Calculated properties

polar orthorhombic (Pca21) Hf0.75Zr0.25O2 with Ga on 6.25% of the cation sites and compensating vacancies on 1.56% of the O sites, zero pressure, single Hf23Zr7Ga2O63 SQS realization, uniform (no nucleation or domain walls) switching via Pbcm with through-plane O displacement past the cations; r²SCAN+rVV10 (remark: this method missed its lab check; real films switch at far lower fields); intrinsic coercive field from the path's steepest slope (forward): 16.7 MV/cm; intrinsic coercive field from the path's steepest slope (backward): 15.6 MV/cm
orthorhombic nickel monosilicide (NiSi) [#62], potassium diffusing by the vacancy mechanism, Si-substitutional, in a pair with V_Si, axes chosen so that c > a > b; r²SCAN (remark: not checked against measurements; an upper bound; activation energies built on it missed their lab check); migration barrier (along [010]): 1.09 eV; upper bound on the migration barrier (in all three dimensions): 2.22 eV; top of the highest hop in which the guest moves (above the lowest guest-vacancy pair): 0.39 eV
4H-silicon carbide, Ti_{Si}–Mg_{Si} center, on two quasi-cubic Si lattice sites, total spin moment 1 μB in the -1 charge state and 0 μB in the -2 charge state; HSE (remark: such energies were too low in their lab check); vertical emission energy if radiative (electron capture at charge -1): 1.63 eV; vertical photoionization energy (electron release from charge -2): 2.37 eV; vertical emission energy if radiative (hole capture at charge -2): 0.77 eV; vertical photoionization energy (hole release from charge -1): 1.51 eV
monoclinic (P21/c) ZrO2 with Ba on 6.25% of the cation sites and compensating vacancies on 3.12% of the O sites, clamped to the polar phase's (111) plane at -2% biaxial strain, in its own lowest orientation, one quasi-random Zr30Ba2O62 cell; GGA-PBEsol (remark: not checked against measurements); energy relative to the polar Pca21 film: 27.7 meV per formula unit
layer of N atoms adsorbed on the Ru(10-10) surface, N coverage of 4.3 atoms/nm²; BEEF-vdW on rescaled rev-vdW-DF2 geometries (remark: the same calculation in rev-vdW-DF2 missed its lab check on pure metals); mean adsorption energy per N atom (N taken from gaseous NH3 minus 3/2 H2, negative if exothermic): 0.31 eV
SiH2Cl2(a) → SiHCl2(a) + H(a) on Si-terminated NbSi2(10-12) predosed to a coverage of 9.1 Cl atoms/nm², supercell area of 1.53 nm²; r²SCAN+rVV10//rev-vdW-DF2 (remark: the same calculation in rev-vdW-DF2 missed its lab check on clean surfaces' barriers; the surface itself rearranges; the layer rearranges into a higher form than its reference, and a lower one may exist; the layer rearranges into a lower form than its reference; the layer has a lower arrangement that the search missed; counts from the reactant's rearranged layer; the top may be too high, as its layer is in a higher form than the reactant's; the search may have missed a lower arrangement of the layer; may include a further rebuilding of the surface; the barrier may be far too high, as the top wasn't joined to the reactant; no saddle, as the path falls straight to the products); energy of the proposed path's top above the separately adsorbed products: 1.47 eV
orthorhombic Ru2Si [#62], unsupported nanowire of diameter 0.93 nm with its axis along [010], made, 21 atoms/cell, cell formula Ru14Si7; RPBE on rescaled r²SCAN geometries (remark: this method missed its lab check on elements' work functions); work function: 4.37 eV
Ta(CH3)3Cl2(a) → Ta(CH2)(CH3)2Cl2(a) + H(a) on Al-terminated Al3Ta(110) predosed to a coverage of 17.9 Ta atoms/nm², supercell area of 1.4 nm²; harmonic transition-state theory on r²SCAN+rVV10//rev-vdW-DF2 (remark: the same calculation in rev-vdW-DF2 missed its lab check on clean surfaces' barriers; it may split as it lands; may be too fast, as any rise to the separated fragments isn't counted); log10 of the forward rate constant in s⁻¹ (200 °C): 11.7; log10 of the forward rate constant in s⁻¹ (300 °C): 12.0; log10 of the forward rate constant in s⁻¹ (400 °C): 12.2
formation of [B(C2H4NO2)(C2H5NO2)(OH)2] from [B(C2H4NO2)(OH)2] and C2H5NO2 in aqueous solution, ligand, in any protonation state: glycinate; DLPNO-CCSD(T)/CBS//B3LYP-D4 plus ωB97M-V/SMD solvation with no outer waters (remark: not checked against measurements, and ωB97M-V/SMD's mean absolute error on binding constants is 9.3 log units); log10 of the equilibrium constant at 25 °C: -5.3
amorphous gallium zinc oxide with an atomic Ga:Zn ratio of 2:1, O atom (bonded to 3 Ga and 1 Zn; to 2 Ga and 2 Zn without the defect; 2.16 Å from the defect) at an O vacancy (charge +2; the missing O was bonded to 2 Ga and 1 Zn; nearest metals Ga at 2.1 Å, Zn at 2.1 Å, Ga at 2.5 Å, Zn at 2.8 Å and Ga at 3.1 Å); r²SCAN (remark: such values missed their lab check; a learned potential made the glass; includes a lasting rearrangement of the glass); quadrupole coupling C_Q of ¹⁷O: 2.49 MHz; field-gradient asymmetry η: 0.46
In-Ga-Zn oxide (amorphous, 3:1:2 metal atomic ratio), O atom (bonded to 2 In and 1 Zn; to 3 In and 1 Zn without the defect; 1.53 Å from the defect) at interstitial H (charge +1; as a hydroxyl; nearest metals Ga at 2.3 Å, In at 2.7 Å, In at 2.7 Å, In at 2.9 Å and In at 2.9 Å); HSE06 on r²SCAN geometries (remark: such values missed their lab check; a learned potential made the glass; includes a lasting rearrangement of the glass); quadrupole coupling C_Q of ¹⁷O: 2.84 MHz
the reaction CoH(PF3)4* → CoH(PF3)3* + PF3* on Si-terminated CoSi2(111) precovered with 2.7 N(CH3)2 per nm², 1.49 nm² cell; optB88-vdW//rev-vdW-DF2 (remark: the same calculation in rev-vdW-DF2 missed its lab check on clean surfaces' barriers); activation barrier from the adsorbed reactant: 1.23 eV; energy of the transition state relative to the gas-phase reactant: 0.07 eV; energy of the transition state less that on the clean surface, both relative to the gas: -0.73 eV